Calculated properties

With r²SCAN, we obtain for an In atom (bonded to 5 O; to 6 O without the defect; 3.93 Å from the defect) at an O vacancy (charge +2; the missing O was bonded to 4 In and 1 Zn; nearest metals In at 2.3 Å, In at 2.3 Å, Zn at 2.4 Å, In at 2.4 Å and In at 2.5 Å) in amorphous InZnO_x (In/Zn = 2/1) (remark: not checked against measurements; a learned potential made the glass; without the cell's charged background, about 0.2 eV higher per unit of positive charge; with the core hole its sign may differ) an In 1s BE shift (initial state only) vs. mean In BE of the defect-free film of 0.44 eV and an In 1s binding energy shift without final-state effects, relative to the same atom in the absence of the defect of 0.53 eV.